DFT results

[LDA] monoclinic Br2 I1 Pb1 in C2/m, #12 (remark: doubtful): hole mass (harmonic mean over directions) = 3.238 m_e
[PET-MAD-S 1.6+D3(BJ) (machine-learned potential)] monoclinic ordered Mg0.5Zn0.5Te in Pm, #6: volume = 30.5 Å³ per atom
[PBEsol] rhombohedral Al1 As2 B4 Sb3 in R3m, #160, +1.5% axial strain in the [11-20] direction: volume = 17.9 Å³ per atom
[HISS] La6UO12 in R-3: theoretical band gap = 4.56 eV
[PBEsol+DMFT] orthorhombic Ge2 Mn1 Se1 Te2 in Immm, #71 (remark: not the ground state): largest lasting moment of a d shell in the paramagnet = 4.792 μB, largest instantaneous moment of a d shell = 4.815 μB
[PBEsol] tetragonal Ca3 Hf1 O7 Ti1 in I4mm, #107, pressurized to 16 GPa: mean electron effective mass = 0.59 electron masses
[PBEsol] tetragonal Al2 Ni1 Ru2 in I4mm, #107: density of states within about 0.2 eV of the Fermi level = 1.094 states/eV per atom
[PET-OMat-S (machine-learned potential)] orthorhombic Ba2 Mn1 Se4 in Fmmm, #69, uniaxial ε_[100] = -3%, ε_⊥ = 0 (remark: not the ground state): energy relative to the unstrained cell = 5.583 meV/atom, uniaxial stress, positive in tension = -2.170 GPa
[PBEsol] monoclinic Mo6 W1 in C2/m, #12, under biaxial strain of +1.6% in the (001) plane: volume = 15.7 Å³ per atom
[WC] tetragonal Co1 Ni1 Pt2 in P4/mmm, #123: formation energy = -0.08 eV per atom
[r2SCAN+rVV10] trigonal Mo1 O2 Si1 in P3m1, #156, pressurized to 1 GPa: theoretical band gap = 0.00 eV
[HSE06+D3(BJ)] hexagonal Re1 S6 W2 in P-6m2, #187: theoretical band gap = 0.00 eV